Simulation summary

Fe$_{2}$NiRu$_{5}$ (No. 139); PET-OMat-S (machine-learned potential) (remark: without LO-TO splitting); highest phonon wavenumber at q = 0 (without LO–TO splitting) 240 cm⁻¹
ZnInAlS$_{4}$ (No. 82); PET-OMat-S (machine-learned potential) (remark: without LO-TO splitting); highest phonon wavenumber at q = 0 (without LO–TO splitting) 430 cm⁻¹
AgCuHgPbTe$_{4}$ (No. 82), constrained to the AgCuHgGeTe$_{4}$ lattice; DFT (r2SCAN) (remark: without LO-TO splitting); highest phonon wavenumber at q = 0 (without LO–TO splitting) 198 cm⁻¹
B33 NiTi, (001) in-plane biaxial strain of -1.5%; DFT (PBEsol) (remark: without LO-TO splitting); highest phonon wavenumber at q = 0 (without LO–TO splitting) 261 cm⁻¹
Ru$_{2}$Si (No. 225), under an applied pressure of 4 GPa; DFT (r2SCAN) (remark: without LO-TO splitting); highest phonon wavenumber at q = 0 (without LO–TO splitting) 413 cm⁻¹
LiGaSSe (No. 24), -3% biaxial strain in (010), no Poisson relaxation; DFT (PBEsol) (remark: without LO-TO splitting); highest phonon wavenumber at q = 0 (without LO–TO splitting) 434 cm⁻¹
ordered AlSe$_{0.75}$S$_{0.25}$ (No. 8); PET-OMAD-S+D3(BJ) (machine-learned potential) (remark: without LO-TO splitting); highest phonon wavenumber at q = 0 (without LO–TO splitting) 467 cm⁻¹
Sr$_{2}$MnO$_{2}$Cl$_{2}$ (No. 139), under uniaxial strain of -0.8% in the [001] direction; DFT (r2SCAN) (remark: without LO-TO splitting); highest phonon wavenumber at q = 0 (without LO–TO splitting) 489 cm⁻¹
In$_{2}$Ga$_{4}$NP$_{4}$As (No. 1), (100) in-plane biaxial strain of -1%; DFT (r2SCAN) (remark: without LO-TO splitting); highest phonon wavenumber at q = 0 (without LO–TO splitting) 554 cm⁻¹
BaMgSe$_{2}$ (No. 160); PET-MAD-S 1.6 (machine-learned potential) (remark: without LO-TO splitting); highest phonon wavenumber at q = 0 (without LO–TO splitting) 260 cm⁻¹
Pb$_{2}$Zn$_{2}$S$_{3}$Se (No. 160); PET-OMAD-S (machine-learned potential) (remark: without LO-TO splitting); highest phonon wavenumber at q = 0 (without LO–TO splitting) 307 cm⁻¹
BaSr3Au4Sb4 (C2/m); PET-OMat-S (machine-learned potential) (remark: without LO-TO splitting); highest phonon wavenumber at q = 0 (without LO–TO splitting) 151 cm⁻¹